| Crystal | System | Theory | Remark | Result |
|---|---|---|---|---|
| the reaction Mo((CH3)3CN)2(N(CH3)2)2* → Mo(CH3C(CH2)(CH3)N)((CH3)3CN)(N(CH3)2)2* + H* on Mo(321) precovered with 5.4 CH3 per nm² | 1.67 nm² cell | harmonic transition-state theory on optB88-vdW//rev-vdW-DF2 | the same calculation in rev-vdW-DF2 missed its lab check on clean surfaces' barriers; the layer rearranges into a higher form than its reference, and a lower one may exist; the search may have missed a lower arrangement of the layer; may be too fast, as any rise to the separated fragments isn't counted | log10 of the reactive sticking probability at 300 °C, assuming no blocking by the layer -1.4 |
| amorphous In-Ga-Zn oxide (In:Ga:Zn = 4:1:1) | O atom (bonded to 1 In, 2 Ga and 1 Zn at 1.88 to 2.27 Å), defect-free, quenched sample 7 | r2SCAN meta-GGA | such values missed their lab check; a learned potential made the glass | C_Q(¹⁷O) -3.11 MHz; asymmetry parameter η of the electric field gradient tensor 0.20 |